First-principles data

* KVS2O8 (R-3), neutral S vacancy, 36-atom cell: r2SCAN+D3(BJ) (remark: doubtful) net spin magnetic moment per cell 0.000 μB, maximum spin magnetic moment on a single atom 1.516 μB
* Al₃P₂Sb (I4̄m2), Ge-for-Al substitution (next to 2 P and 2 Sb), 1 out of 15: MACE-MPA-0+D3(BJ) (machine-learned potential) substitution energy 1.03 eV
* Nb₃TaTi₃C₇ (R3m): PET-OMat-S (machine-learned potential) bulk elastic modulus 274 GPa
* Cs4Cl3Br (Cmmm), I substituting for Cl (site 2 of 2), 1 in 12: HSE06 substitution energy 0.75 eV
* Sn₂AuSb (R3m): MACE-MPA-0 (machine-learned potential) volume per atom 27.2 Å^3/atom
* AuCuRu₄Sc₆ (I4/mmm): PBEsol mean density of states in a window of roughly ±0.4 eV centred on E_F 0.492 states/eV per atom, Sc₃Ru₂Au–Sc₃Ru₂Cu mixing energy (P4/mmm endmembers as reference) -2.915 meV per atom
* BiY₂SbO₈(010) slab (Cmmm), 3.6 Å slab: HSE06 average distance from each atom to its closest neighbor 2.072 Å, slab thickness d between the centres of the outermost atoms 2.572 Å, shortest interatomic contact 2.035 Å
* Nb4W3 (R-3m), (0001) surface, 6.5 Å film: PBEsol surface energy σ 3.67 J/m²